Calculated properties

Calculations on orthorhombic BaGdCuSeS2 in Cmcm with r2SCAN+rVV10 yield a conduction-band effective mass of 0.69 m₀.
Calculations on half-Heusler ThPtSn with r2SCAN with spin–orbit coupling yield a valence-band split-off energy of 0.56 eV, a spin-orbit-induced spin splitting in the valence band of 590 meV and a CB spin splitting of 0.00 meV.
Calculations on monoclinic La2Rh2Al in C2/c with r²SCAN yield a bare intraband plasma frequency ħω_p of 2.34 eV, a lowest bare plasma energy over all polarisations of 2.09 eV, an energy of the lowest plasmon mode of 11.72 eV, a fraction of incident sunlight absorbed by an opaque specimen of 43 %, a fraction of daylight transmitted by a 10-nm-thick film of 24 % and a spectral width of the indefinite-permittivity range of 0.00 eV.
Calculations on tetragonal Pd12Sn3Bi in P4/mmm with r²SCAN yield an occupation n_6s per Bi atom of 1.7, an occupied Bi 6s band center relative to the Fermi level of -11.50 eV, an occupation n_6p per Bi atom of 2.9 and an occupied Bi 6p band center relative to the Fermi level of -4.83 eV.
Calculations on tetragonal MgCo8 in I4/mmm with r²SCAN yield an elastic tensor component C11 of 311 GPa, an elastic tensor component C12 of 62.8 GPa, an elastic tensor component C13 of 144 GPa, an elastic tensor component C33 of 242 GPa, an elastic tensor component C44 of 128 GPa and an elastic tensor component C66 of 37.5 GPa.
With r²SCAN, we obtain for tetragonal SrPuV2O8 in I-4m2 a conduction-band effective mass of 13.00 m₀.
Calculations on monoclinic K2Li2CeO4 in C2/m with r²SCAN yield a conduction-band effective mass of 28.00 m₀.
With r²SCAN, we obtain for CsAgRu2O8 in R-3 an Ag local moment of -0.08 μ_B and a Ru local moment of 0.42 μ_B.
With r²SCAN, we obtain for Sr2CaAg3Sn4 in P-4m2 a color coordinate L* of 77, a colour parameter a* of 2, a CIELAB b* of 5 and a CIE 1976 a,b chroma of 5.
With r²SCAN, we obtain for trigonal Hf3TaC2As2 in P3m1 an ε_2 at 0.5 eV excluding the intraband (Drude) term of 42, an ε_2 at 0.75 eV excluding the intraband (Drude) term of 23, an ε_2 at 1 eV excluding the intraband (Drude) term of 20, an ε_2 at 1.25 eV excluding the intraband (Drude) term of 22, an ε_2 at 1.5 eV excluding the intraband (Drude) term of 21 and an ε_2 at 2 eV excluding the intraband (Drude) term of 17.
Calculations on trigonal MgNbTeO6 in P-31c with r²SCAN yield an absolute value of eQV_zz/h at the oxygen nucleus of 5.65 MHz and a position of the highest-frequency peak in the oxygen NQR spectrum of 1.64 MHz.
With r2SCAN+U, we obtain for monoclinic LuVF7 in P2_1/m a magnetic moment of 0.00 μB/atom.